Simulation summary

Compound  Symmetry  Method  Remark  Energy of mixing from BiTaO4 and InTaO4 in the P-1 structure [meV/atom]
In3BiTa4O16  No. 1  r2SCAN+D3(BJ)-ATM  doubtful: it includes the strain energy of another functional's geometry  17.48